Calculated properties

crystal  space group  theory  remark  result  experiment
NbTa₃C₅  Cm, No. 8  r2SCAN meta-GGA  -  volume per atom 12.1 Å3/atom  -
MnCrAs  P4/nmm, No. 129  DFT-LDA  doubtful  N(E) within ~0.2 eV of EF 1.170 states/eV per atom; spin polarization ratio near the Fermi energy 2.74 %; maximum local spin moment 2.111 μB; magneto-crystalline anisotropy energy per atom (positive values indicate an easy axis) -0.081 meV per atom; uniaxial magnetocrystalline anisotropy constant Ku (positive for easy axis) -0.991 MJ/m³; element-resolved orbital moment for the most magnetic element 0.023 μB  MnCrAs (Cu2Sb type, P4/nmm): ordered moment 3.14 μB (for Mn, M(II) site, mainly Mn)